Computed values

N_O point defect in Pca21-HfO2, located at the 90° domain wall (head-to-tail configuration, wall plane (011)), a twin that exchanges b and c, by the operation (a,c,b), charge -1, defect at (0.25, 0.75, 0.25) of the non-polar parent's cell, O site 3-fold in one domain and 4-fold in the other, one defect per 74 Å² of wall / r2SCAN+rVV10 (remark: not checked against measurements; the periodic cell distorts the wall's potential step; the wall slides freely from some places; a deeper place may be missing; uncorrected for its images' field, which can attract the wall) / binding energy between defect and domain wall, Eb > 0 for attraction: 0.066 eV
zincblende GaAs (F-43m), Bi-for-Ga substitution (Bi_Ga), atoms exchanged with reservoirs of the pure elements / HSE (remark: not checked against measurements) / defect formation energy E^f for a mid-gap Fermi level: 2.65 eV / favoured charge state with the Fermi energy at the middle of the band gap: 1 e / charge-state +2 formation energy (EF at the VB maximum): 1.60 eV / charge-state +1 formation energy (EF at the VB maximum): 1.97 eV / charge-state 0 formation energy (EF at the VB maximum): 2.78 eV
a-SiCN:H with 21 at.% H (modeled as Si46N32C26H28), reaction Si-H + NH3 → Si-NH2 + H2 of one molecule with one Si-H bond, reaction at Si having 1 Si–H, 1 Si–N and 2 Si–C bonds, cleaving a representative 1.48 Å bond to H that is coordinated to 1 Si / transition-state theory on r2SCAN+rVV10 (remark: not checked against measurements; the glass is a bond-switching model; no tunnelling or back reaction) / log₁₀ A (pre-exponential factor A in s⁻¹, with zero-point correction, 25 °C): 13.6 / log₁₀ A (pre-exponential factor A in s⁻¹, with zero-point correction, 400 °C): 12.4 / log₁₀ A (pre-exponential factor A in s⁻¹, with zero-point correction, 900 °C): 12.1
amorphous InGaZnO4, Ga atom (with a share of the trapped electrons; neighbours O at 1.85, 1.86 and 1.93 Å; nearest metal In at 2.73 Å; 1.71 Å from the defect) at an O vacancy (charge 0; the missing O was bonded to 2 In and 1 Ga; nearest metals In at 1.4 Å, Ga at 1.7 Å, In at 2.2 Å, Ga at 3.7 Å and Ga at 3.7 Å) / HSE06 ΔSCF on r2SCAN geometries (remark: not checked against measurements; a learned potential made the glass) / ΔEB(Ga 2p) with respect to the pristine-film Ga average: -0.04 eV
aqueous cleavage of the B-N bond of B(OH)2-NHBH2 (a cluster model of boron nitride) by HF2⁻, 1 M etchant, 3 more waters treated explicitly, associative channel / PBE0-D3(BJ)/SMD//B3LYP-D4 (remark: this method missed its lab check; the change with temperature is unreliable) / common logarithm of the transition-state theory (TST) rate per bond per second in 1 molar etchant at 80 °C: 1.6
shorted Hf0.5Zr0.5O2-based FeCAP (Pca21 phase, (111) orientation) with Mo(111) electrodes, 6 cation planes thick, ordered alloy, bcc Mo strained to fit the film, abrupt single-domain model, polarization counted from cubic fluorite, at the interface that the polarization points toward / r2SCAN+rVV10 (remark: not checked against measurements; the electrode is strained by up to 7.2%) / area-normalised count of contacts from film oxygen to electrode molybdenum: 6.6 per nm² / d_min(O_film–Mo_electrode): 2.02 Å / mean contact distance between the film's oxygen and the electrode's molybdenum atoms: 2.04 Å / area-normalised count of contacts from film hafnium to electrode molybdenum: 11.0 per nm² / d_min(Hf_film–Mo_electrode): 3.09 Å / mean contact distance between the film's hafnium and the electrode's molybdenum atoms: 3.43 Å
gaseous GaH3(NHMe2), name: (dimethylamine)trihydridogallium / binary-encounter-Bethe (BEB) theory on Hartree-Fock orbitals with an ωB97M-V threshold (remark: not checked against measurements) / Maxwell-averaged electron ionisation rate coefficient ⟨σv⟩ at Te = 2 eV: 3.6e-16 m³/s / Maxwell-averaged electron ionisation rate coefficient ⟨σv⟩ at Te = 3 eV: 2.8e-15 m³/s / Maxwell-averaged electron ionisation rate coefficient ⟨σv⟩ at Te = 5 eV: 1.7e-14 m³/s / Maxwell-averaged electron ionisation rate coefficient ⟨σv⟩ at Te = 10 eV: 8.5e-14 m³/s
trigonal Te, P substitutional (P_Te), atoms exchanged with reservoirs of the pure elements / HSE (remark: an unsure finite-size correction; not checked against measurements) / defect formation energy E^f for a mid-gap Fermi level: 0.75 eV / favoured charge state with the Fermi energy at the middle of the band gap: -1 e / charge-state -1 formation energy (EF at the VB maximum): 1.11 eV
the reaction MoO2Cl2* + SiH3* → MoO2Cl* + SiH3Cl* on Si-terminated Mo5Si3(110) / r2SCAN+rVV10//rev-vdW-DF2 (remark: this method puts whole depositions too far uphill) / ΔE_rxn (species adsorbed separately): 0.08 eV
non-crystalline Ga-Zn oxide of metal composition Ga:Zn = 5:1, O atom (bonded to 3 Ga; to 2 Ga without the defect; 3.59 Å from the defect) at an O vacancy holding one H (charge -1; as H on metal; the missing O was bonded to 3 Ga; nearest metals Ga at 1.6 Å, Ga at 1.8 Å, Ga at 2.1 Å, Ga at 3.4 Å and Ga at 3.4 Å) / r²SCAN (remark: not checked against measurements; a learned potential made the glass; metals trap two of the electrons, and in HSE06 such forms are almost never as stable as charge +1; without the cell's charged background, about 0.2 eV higher per unit of positive charge; with the core hole its sign may differ) / O 1s XPS binding energy shift (initial-state approximation) referenced to the mean of all O sites in the defect-free film: -0.35 eV / defect-induced initial-state shift in the O 1s binding energy of the same atom: -0.05 eV
SiO2(101) (α-cristobalite, 4.9 single silanols/nm²), gain peak (mostly the antisymmetric C-H stretch of CH3 bonded to N) in the infrared difference spectrum (after less before, reacting groups only, field normal to the surface, 20 cm-1 line width) of the step O-H* + SiMe2(NMe2)2 → O-SiMe2(NMe2)* + HNMe2, in-plane cell area of 1.6 nm² / r2SCAN+rVV10 (remark: such values missed their lab check in r2SCAN+rVV10; the product may have lower forms) / vibrational frequency in the harmonic approximation: 3042 1/cm
the reaction cyclo[CH(O)CH2CHCHCHCH]* + O* → cyclo[CCHCH2CH(O)CHCH]* + OH* on Ru(10-15) / rev-vdW-DF2 / C-H separation at the saddle point for the dissociating bond: 1.41 Å / r(H···O) of the newly forming bond in the transition structure: 1.23 Å / modulus of the imaginary harmonic frequency of the transition structure on a rigid slab: 1450 1/cm / net charge on the adsorbate at the saddle point (Bader partitioning): -1.65 e / ZPE difference between transition state and initial state: -0.20 eV
e + ZrCl(OH)3 → Cl + Zr(OH)3+ + 2e (dissociative ionization, gas phase) / CCSD(T)//ωB97X-D3(BJ) (remark: not checked against measurements) / thermochemical onset at 0 K: 11.52 eV
aluminum–N(CH3)3 fragment on the Al/Rh-terminated RhAl(110) surface / rev-vdW-DF2 / d_min(Al–Rh), adsorbate Al to surface Rh: 2.35 Å / shortest bond between an Al atom of the adsorbate and an Al atom of the surface: 2.82 Å / Al–N bond distance in the adsorbate: 2.04 Å / C–N bond distance in the adsorbate: 1.49 Å
pristine Ir(111), surface Ir atom (bonded to H and 9 Ir; level with the adsorbate-free surface's top heavy atom; one of 3 alike) beside reacted B2H6 (split into B2H3 (on Ir) and 3 × H (on Ir)), at a coverage of 0.98/nm² / r2SCAN+rVV10 (remark: other products may be lower) / Ir–H bond length: 1.91 Å / smallest bonded Ir–Ir distance: 2.66 Å / longest Ir–Ir bond length: 2.79 Å
bare Cu2O(111), ordered monolayer of the sulfonic acid C18H38O3S (R-SO3H → RSO3* + H*, R = octadecyl, H* on a surface anion), 4.84 molecules per nm², 3 per cell / rev-vdW-DF2 (remark: this kind of calculation missed its lab check; such changes were mostly too negative; a non-stoichiometric surface may be more stable; not every molecule is bonded to the surface; protons moved, so the layer isn't quite the equation's product; includes a rearrangement of the surface) / vacuum level shift ΔE_vac on coating, excluding band bending: -1.43 eV